Computed values

| compound | symmetry | theory | remark | result |
|---|---|---|---|---|
| K2RbLaI6 | R3, No. 146 | PBEsol | doubtful | hole mass (harmonic mean over directions) 1.112 m_e |
| CaHg2ZnS4 | P3m1, No. 156 | r²SCAN | - | hole mass (harmonic mean over directions) 0.469 m_e |
| CsClF6 | R-3, No. 148 | TASK | doubtful | hole mass (harmonic mean over directions) 5.902 m_e |
| Ba2CrNbO6 | Fm-3m, No. 225 | rev-vdW-DF2 | not the ground state | hole mass (harmonic mean over directions) 2.911 m_e; largest spin moment on one atom 2.655 μB |
| Cs3HF2 | P-3m1, No. 164 | HSE06 | doubtful | hole mass (harmonic mean over directions) 8.414 m_e |
| Pb6CdS7 | I4/mmm, No. 139 | r²SCAN-L | - | hole mass (harmonic mean over directions) 0.270 m_e |
| Mg2BiSbO6 | R-3, No. 148 | r²SCAN | doubtful | hole mass (harmonic mean over directions) 1.189 m_e |
| C4BiSbO6 | Cm, No. 8 | r²SCAN+D3(BJ) | - | hole mass (harmonic mean over directions) 0.695 m_e; highest zone-centre vibration of the computed cell 1816 cm⁻¹; energy of mixing from C2BiO3 and C2SbO3 in the C2/m structure 1.472 meV/atom |
| Ba3S2Te | P-3m1, No. 164 | TASK | - | hole mass (harmonic mean over directions) 0.775 m_e |
| CsNaMg2P2 | P4mm, No. 99 | TASK | - | hole mass (harmonic mean over directions) 0.843 m_e |
| NbPtGa | F-43m, No. 216 | vdW-DF3-opt1 | doubtful | hole mass (harmonic mean over directions) 0.162 m_e |
| Sc2InY2N5 | C2/m, No. 12 | PBEsol | - | hole mass (harmonic mean over directions) 0.549 m_e; shear modulus (Hill average) 118.3 GPa; Young's modulus (Hill average) 291.4 GPa; Poisson's ratio (Hill average) 0.232; longitudinal speed of sound in a polycrystal 7.576 km/s |